Calculated properties

When a Ga atom (bonded to 4 O; 4.00 Å from the defect) at an O vacancy (charge +2; the missing O was bonded to 3 Ga; nearest metals Ga at 1.4 Å, Ga at 2.2 Å, Ga at 2.4 Å, Ga at 3.4 Å and Ga at 3.5 Å) in amorphous In-Ga oxide (In:Ga = 1:5) is calculated with r2SCAN meta-GGA (remark: not checked against measurements; a learned potential made the glass; the structure isn't a minimum in HSE06; includes a lasting rearrangement of the glass; without the cell's charged background, about 0.2 eV higher per unit of positive charge; with the core hole its sign may differ), the initial-state chemical shift of the Ga 1s binding energy from its mean in the defect-free film is 0.22 eV and the initial-state Ga 1s core-level binding energy shift relative to the same atom in the defect-free structure is 0.02 eV.
When the reaction AsH3(g) + CH3* → AsH2* + CH4(g) (exchange with a surface group; the molecule's H atom bonds to the surface group's C atom, and the rest of the molecule stays on the surface) at a surface Ga atom on otherwise pristine GaP(110) surface (a neighbouring P bears H, 1.25 nm² cell) is calculated with r²SCAN+rVV10, the outward dipole change Δμ per cell (TS − initial surface) is 0.29 e Å and the μ_after − μ_before for the surface in this step (per cell, outward component, without any gaseous product) is -0.10 e Å.